According to ωB97M-V/SMD//B3LYP-D4 with 12 explicit outer waters plus a DLPNO-CCSD(T) correction found without them, the reaction [Pd(SO4)(H2O)3](aq) ⇌ [Pd(SO4)(OH)(H2O)2]⁻(aq) + H⁺(aq) (ligand, in any protonation state: sulfate) (remark: the same calculation in ωB97M-V/SMD missed its lab check; the method's mean absolute error on like measurements is 1.9 log units) has a pKa at 25 °C of 7.4.